Computed values

With DFT (PBEsol), we obtain for CsRb3O4 in #5 a longitudinal speed of sound in a polycrystal of 3.116 km/s, a transverse speed of sound in a polycrystal of 1.491 km/s and an elastic Debye temperature of 176.3 K.
Calculations on Co4HfZrSi4(010) in #12 (film 7.4 angstroms in thickness) with DFT (r2SCAN) yield a mean distance to the nearest neighbour of 2.317 Å, a distance between the film's outermost nuclei of 5.879 Å and a shortest distance between two atoms of 2.184 Å.
Calculations on a 2D form of SnSb2Te4 in #166 (layer count 1) with r²SCAN+rVV10 yield an electron affinity of 4.21 eV.
Calculations on Hf4Nb2CN5 in #156 with DFT (PBEsol) yield a lattice constant a of 3.169 Å and a lattice constant c of 15.49 Å.
With PBE0, we obtain for neutral antisite Y on the Tl sublattice in antiperovskite Y3TlC (40-site supercell) a net spin moment of the cell of 2 μB and a largest spin moment on one atom of 0.704 μB.
Calculations on InScO3(11-20) in #156 (film 10.1 angstroms in thickness) with DFT (PBEsol) yield a surface energy of 1.50 J/m2.
With DFT (PBE), we obtain for Pd at the Ni position in Al3Ni2 in #166 (x_Pd = 7.14%) a lattice constant a of 2.793 Å, a lattice constant c of 30.87 Å, a mean distance from the doped site to its 12 nearest neighbours of 2.714 Å and a change in volume per atom of 1.093 %.
Calculations on Zr4CoAu(100) in #97 (film 6.7 angstroms in thickness) with DFT (PBE) yield a density of states within about 0.2 eV of the Fermi level of 1.286 states/eV per atom.